metal-insulator-metal stack (amorphous SiO2, Ru(0001) electrodes, O excess of 1.1 atoms/nm²), Si atom (bonded to 3 O at 1.65 to 1.67 Å and 1 N at 1.65 Å; bonded to the added N; 5.4 Å into the amorphous SiO2 from the electrode's outer plane) at N on O's site (4.4 Å into the amorphous SiO2 from the electrode's outer plane) in a stack by r²SCAN (remark: one small model of the interface) => Bader charge of Si (ground state) 3.31 e, gain of electrons on the atom with a core hole (in the bands within about 1 eV of the Fermi level) -0.06
(OH + H)/Si0.5Ge0.5(100) (Si–OH and Ge–H on each dimer, alternate sides of the row), surface Si atom (bonded to H, Si and 2 Ge; 1.6 Å below the adsorbate-free surface's top heavy atom) beside reacted SiHCl3 (split into Cl3HOSi (with OH from the slab, with no bond to the surface) and H (on Si)), areal coverage of 0.82 per square nanometer by r2SCAN on r2SCAN+rVV10 geometries (remark: one random arrangement of the alloy; other products may be lower) => Bader charge of Si (ground state) 0.86 e, Bader charge of Si (with the core hole, counting its charge) -0.29 e
(101) surface of α-cristobalite SiO2 with NH2 at a coverage of 4.9 nm⁻², surface Si atom (bonded to 3 O, and to O of the adsorbate; 1.6 Å below the adsorbate-free surface's top heavy atom) beside reacted CO (turned into CH2NO (with NH2 from the slab, on Si)), areal coverage of 0.61 per square nanometer by r2SCAN on r2SCAN+rVV10 geometries (remark: one of several forms of this termination; the surface is metastable, as it has a lower form; other products may be lower) => Bader charge of Si (ground state) 3.23 e, Bader charge of Si (with the core hole, counting its charge) 3.50 e
adsorbate-free cubic-phase TaN(100) with structural distortion, Si atom (in SiH2; bonded to 2 H, and to N of the surface) of reacted SiH3Cl (split into SiH2 (on N and Ta), H (on Ta) and Cl (on Ta)), areal coverage of 0.65 per square nanometer by r2SCAN on r2SCAN+rVV10 geometries (remark: the thin slab distorts; the surface is metastable, as it has a lower form; other products may be lower) => Bader charge of Si (ground state) 1.49 e, Bader charge of Si (with the core hole, counting its charge) 1.13 e, adsorbate's gain of Bader electrons with the core hole (which overstates the charge transfer) 0.86